PBE0@PBE predicts that HfZrS3Se (Pm) has a theoretical band gap of 2.07 eV.
DFT-HSE06 gives Ga3Al2P5 (R3m) a theoretical band gap of 2.32 eV.
HSE06@PBE predicts that the (010) surface of GeSi3 (Imm2) (12.8 Å film, hydrogen-capped) has a theoretical band gap of 1.15 eV.
DFT-PBEsol predicts that a (100)-oriented surface of Co3Pd4 (C2/m) (5.2 Å film) has a theoretical band gap of 0.00 eV.
HSEsol predicts that a (100)-oriented surface of ordered GaAs0.4Sb0.6 (Imm2) (8.4 Å film) has a theoretical band gap of 1.32 eV.
r2SCAN+rVV10 gives the (010) surface of TiSi (Cmmm) (8.2 Å film) a theoretical band gap of 0.00 eV. In the lab, bulk TiSi (Pnma) shows a band gap of 0 eV (metallic, no gap).
DFT-HSE06 gives cubic Mg2Si a theoretical band gap of 0.59 eV. As measured, it has a band gap of 0.77 eV (cubic).
r2SCAN+D3(BJ) predicts that a sheet of Sb4S3Te3 (Cm) (2 layers) has a theoretical band gap of 0.45 eV.
DFT-PBEsol predicts that La3Ag3AuSn4 (Cm) has a theoretical band gap of 0.00 eV.
HSE06@PBE gives Zn4Sn2SiGeN8 (P1) a theoretical band gap of 2.57 eV.
DFT-PBE gives a (100)-oriented surface of MgNi2P (Pnma) (16.0 Å film) a theoretical band gap of 0.00 eV.
HSE06@PBE predicts that a sheet of In2AlSe3 has a theoretical band gap of 2.75 eV.
HSE06@PBE gives the (11-20) surface of wurtzite AlSb (P63mc) (4.4 Å film) a theoretical band gap of 2.15 eV. When bulk AlSb (sphalerite, F-43m) is measured, the band gap is 1.6 eV (298 K).
DFT-PBEsol predicts that a (010)-oriented surface of LiAuAsCl (Pmmn) (14.3 Å film) has a theoretical band gap of 0.00 eV.
PW91 gives TiRuNiGa (P4mm) a theoretical band gap of 0.00 eV.
HSE06@PBE predicts that Ge2SiN4 (P21/m) has a theoretical band gap of 4.25 eV.
HSE06@PBE predicts that CdHgZnS3 (Cm) has a theoretical band gap of 1.56 eV.
DFT-PBE predicts that WSeTe (Pnnm) has a theoretical band gap of 0.85 eV.
DFT-HSE06 predicts that a sheet of WMo2S6 (Cm) (2 layers) has a theoretical band gap of 1.71 eV.
PBE0@PBE gives a (110)-oriented surface of ordered Sn0.25Si0.75 (C2/m) (11.6 Å film, hydrogen-capped) a theoretical band gap of 2.34 eV.
DFT (LDA) predicts that a (100)-oriented surface of ordered NiGe0.5Si0.5 (Pmn21) (6.8 Å film) has a theoretical band gap of 0.00 eV.
HSE06@PBE gives AgBaF3 (Pm-3m) a theoretical band gap of 2.03 eV.
DFT-PBE gives YScN2 (C2/m) (remark: doubtful: so small a gap may close between the k-points) a theoretical band gap of 0.03 eV.
HSE06@PBE gives cubic CsPbCl3 (Pm-3m) a theoretical band gap of 2.65 eV.